Computed values

Within LDA, rhombohedral HfSH2 (space group R-3m) is found to have a theoretical band gap E_g of 0.57 eV.